Computed values

Calculations on LaPd4Al3 (space group C2/m) with r²SCAN yield an enthalpy of formation of -0.9 eV per atom.

Calculations on ordered Ta₀.₂Nb₀.₈Mo (space group #123) with r²SCAN (remark: doubtful) yield an electronic DOS in a window of about ±0.2 eV centered on the Fermi energy of 0.651 states/eV per atom.